Computed values

Crystal  Space group  System  Theory  Result  experiment
face-centered cubic Mg  -  (001) surface, 20.3 Å film  DFT-PBE  work function 3.7 eV  Mg (P63/mmc): work function = 3.7 eV (photoelectric)
Y2O3  R-3c  -  DFT-PBEsol  lattice constant a 5.753 Å; lattice constant c 14.94 Å; density 5.254 g/cm³; mean distance to the nearest neighbour 2.223 Å; mean distance from Y to its 6 nearest neighbours 2.279 Å  Y2O3 (Ia-3): density = 5.01 g/cm³ (298 K)